Simulation summary

Q: What does MACE-MPA-0 (machine-learned potential) give for Ag₂Pt₃Ba [P6/mmm] (remark: without LO-TO splitting)?
A: The ω_max(Γ) is 180 cm^-1.

Task: estimate the DFT-PBEsol result for GaMg₂Ag [R3m] (remark: doubtful).
Answer: density of states within about 0.2 eV of the Fermi energy 0.333 states/eV per atom

Q: What does rVV10 give for WVS₂Te₂ [P3m1]?
A: The elastic stiffness coefficient c13 is 13.03 GPa, the elastic stiffness coefficient c33 is 52.58 GPa, the elastic stiffness coefficient c44 is 6.83 GPa, the maximum site-projected spin moment is 0.702 μ_B and the Poisson's ratio from the Hill-averaged bulk and shear moduli is 0.285.

Q: What does AFQMC give for SrHOBr [P6₃mc]?
A: The cohesive energy is 4.254 eV atom⁻¹.